Simulation summary

HSE predicts that UO2F2 [R-3m] has a calculated electronic band gap of 5.0 eV.
HSE gives CsGe2SiP3 [Pmc2_1] a calculated electronic band gap of 2.2 eV.